Computed values

In1 N1 Y3 (Pm-3m, no. 221), compare: mixture by PBEsol against the same mixture relaxed again → PBEsol decomposition energy ΔE_decomp (compound minus competing-phase mixture) -126 meV/atom
antiperovskite Sc3InN (Pm-3m), compare: mixture by PBEsol against the same mixture relaxed again → PBEsol decomposition energy ΔE_decomp (compound minus competing-phase mixture) -149 meV/atom
Al4 C4 Si1 (Pnma, no. 62), compare: mixture by PBEsol against the same mixture relaxed again → PBEsol decomposition energy ΔE_decomp (compound minus competing-phase mixture) 29 meV/atom
Ag2 Ca1 Ge2 (I4/mmm, no. 139), compare: mixture by PBEsol against the same mixture relaxed again → PBEsol decomposition energy ΔE_decomp (compound minus competing-phase mixture) -37 meV/atom